{"compound": "In0.4375Ga0.5625As0.25P0.75/Ga0.5625Al0.4375As (substrate: In0.375Al0.625As(001))", "method": "HSE06 with spin–orbit coupling", "electron barrier from the first layer into the second [eV]": 0.268, "hole barrier from the first layer into the second [eV]": -0.0915, "theoretical first layer's gap [eV]": 1.31, "theoretical second layer's gap [eV]": 1.49}